1. MoIr2 (Cmcm, no. 63): r2SCAN meta-GGA mean E_vac for a set of vacancies 2.73 eV